First-principles data

We ran r²SCAN on the (0 0 1) face of Rh2SnTe (P2_1/m) and found that its E_ad (intact H2, r2SCAN) is -0.45 eV. We ran r²SCAN on the (001) surface of SrReO4 (I41/a) and found that its E_ad (intact H2, r2SCAN) is -0.10 eV. We ran r²SCAN on the (10-14) face of ScTiN2 (R-3m) and found that its E_ad (intact H2, r2SCAN) is -0.11 eV. We ran r²SCAN on the (0 1 0) face of Sr3Nb4O12 (Cmmm) and found that its E_ad (intact H2, r2SCAN) is -0.34 eV.